Computed values

compound & system & functional & remark & ΔH_298 with respect to the isolated reactants [kJ mol⁻¹] \\
\hline
the reactant complex of the gas-phase protolysis Al(CH3)3 + CH3CH(CH3)OH → Al(CH3CH(CH3)O)(CH3)2 + CH4 & singlet & PW6B95-D3(BJ)//ωB97X-D3(BJ) & not checked against measurements & -83.6 \\
reactant complex (RC) for Al(CH$_{3}$)$_{3}$ + Si(NH$_{2}$)(OSiH$_{3}$)$_{3}$ → Al(CH$_{3}$)$_{2}$(NH$_{2}$) + Si(CH$_{3}$)(OSiH$_{3}$)$_{3}$ in the gas phase & singlet; second reactant: a molecular model of an amino group on oxide; surface modeled: silicon oxynitride & PW6B95-D3(BJ)//ωB97X-D3(BJ) & not checked against measurements & -94.1 \\
gas-phase MoO$_{2}$F$_{2}$···Al(C$_{2}$H$_{5}$)$_{3}$ adduct formed prior to ligand exchange to MoO$_{2}$(C$_{2}$H$_{5}$)F and Al(C$_{2}$H$_{5}$)$_{2}$F & multiplicity: singlet & r2SCAN-D4//ωB97X-D3(BJ) & not checked against measurements & -65.1 \\
reactant complex of the gas-phase reaction CH3C(O)OH + Si(NH2)(OSiH3)3 → NH3 + Si(OSiH3)3(OC(O)(CH3)) & singlet; second reactant: a molecular model of an amino group on oxide; surface modeled: silicon oxynitride & ωB97M-V//ωB97X-D3(BJ) & not checked against measurements & -45.8 \\
post-reaction complex in the gas-phase reaction of MoCl$_{5}$ with Si(NH$_{2}$)$_{4}$ to give Mo(NH$_{2}$)Cl$_{4}$ and SiCl(NH$_{2}$)$_{3}$ & doublet; second reactant: a molecular model of an amino group; surface modeled: silicon nitride & PW6B95-D3(BJ)//ωB97X-D3(BJ) & not checked against measurements & -136.3 \\
NbHI$_{4}$···Al(CH$_{3}$)$_{2}$I product complex formed by gas-phase ligand exchange between NbI$_{5}$ and AlH(CH$_{3}$)$_{2}$ & multiplicity: singlet & PBE0-D3(BJ)//ωB97X-D3(BJ) & not checked against measurements & -146.0 \\
the product complex of the gas-phase abstraction Ir(MeCp)(chd) + O → Ir(cyclo[C(CH2)CHCHCHCH])(chd) + OH & triplet; chd: 1,3-cyclohexadiene & PBE0-D3(BJ)//ωB97X-D3(BJ) & not checked against measurements & -140.1 \\
the reactant complex of the gas-phase protolysis NbBr5 + N2H4 → Nb(NH2NH)Br4 + HBr & singlet & ωB97M-V//ωB97X-D3(BJ) & not checked against measurements & -116.3 \\
product complex of the gas-phase silylation Rh(hfac)(CO)2 + SiH4 → Rh(SiH3)(CO)2 + Hhfac & singlet; Hhfac: hexafluoroacetylacetone (enol), hfac: hexafluoroacetylacetonate & PBE0-D3(BJ)//ωB97X-D3(BJ) & not checked against measurements & 24.1 \\
an intermediate of the gas-phase abstraction NiCl2 + CH3 → NiCl + CH3Cl & doublet, with both the old and the new bonds & PBE0-D3(BJ)//ωB97X-D3(BJ) & not checked against measurements; spin-contaminated & -95.2 \\
the reactant complex of the gas-phase ligand exchange AlCl3 + AlH(CH3)2 → AlHCl2 + Al(CH3)2Cl & singlet & PBE0-D3(BJ)//ωB97X-D3(BJ) & not checked against measurements & -127.1 \\
pre-reaction complex of the gas-phase oxidative addition MoCl$_{4}$ + Si$_{2}$H$_{6}$ → Mo(SiH$_{3}$)$_{2}$Cl$_{4}$ & triplet state & PBE0-D3(BJ)//ωB97X-D3(BJ) & not checked against measurements & -17.0 \\